DFT results

We ran TASK on r2SCAN+rVV10 geometries on a polar Pca2_1 Hf0.5Zr0.5O2(111) slab between the (0001) faces of two ruthenium electrodes shorted together (6 cation layers, ordered alloy, hcp Ru strained to match the film, abrupt interfaces, single domain, P referenced to cubic fluorite, 1/2 extra O per outermost cation at the top interface, P pointing away from that interface) (remark: not checked against measurements) and found that its ΔΦBn (top interface, vs. stoichiometric interface) is 0.59 eV.